DFT results

[r2SCAN+D3(BJ)] C28H24N2O4S4 (space group P-1), at a pressure of 1.5 GPa (remark: without LO-TO splitting): highest zone-center phonon = 3243 cm⁻¹